Calculated properties

vdW-DF3-opt2 run on PdSeS (P212121) (remark: doubtful: it includes the strain energy of another functional's geometry) finished: E_form = -0.31 eV per atom
PBEsol run on AgCuAuI₂Br₂ (No. 5), (1,1) superlattice finished: E_form = -0.28 eV per atom
AM05 run on CsKCAs₂ (No. 8), (3,3) superlattice (remark: doubtful: it includes the strain energy of another functional's geometry) finished: E_form = 0.07 eV per atom
r2SCAN run on Sc2B (Fd-3m) finished: E_form = -0.09 eV per atom
PET-OMat-S (machine-learned potential) run on L12 NbCo₃ (No. 221) finished: E_form = -0.15 eV per atom; vs measured: NbCo3 (phase not stated): formation enthalpy = -14.1 kcal/mol (298 K)
LDA run on TaMoRhCu₅ (No. 38), (1,1) superlattice (remark: doubtful: it includes the strain energy of another functional's geometry) finished: E_form = 0.14 eV per atom
PBEsol run on TiTaCN (No. 12) finished: E_form = -1.22 eV per atom
RPA@r2SCAN run on aluminum monoselenide (No. 139) finished: E_form = -0.75 eV per atom